First-principles data

Task: estimate the hybrid DFT (HSE06) result for a substitutional sodium atom in cubic diamond (C) (charge 0, spin 3/2, about Td symmetry, nucleus: C with 4 C at 1.52 to 1.54 Å, 3.67 Å from the atom with the most spin, mean of 12 alike).
Answer: A(¹³C) principal value (smallest in magnitude) 1.76 MHz, ¹³C hyperfine tensor eigenvalue with the second-largest absolute value 1.89 MHz, largest-magnitude principal component of the carbon-13 HFC tensor 3.33 MHz and core polarisation term of the ¹³C isotropic HFCC -0.36 MHz